Calculated properties

Ba₂SnBr₃Cl₃ (No. 19) / HSEsol / computed band gap E_g 4.4 eV
Li₂NiO₂F (No. 12) / r²SCAN+U / mass loss as O₂ in the first decomposition step 6.5 %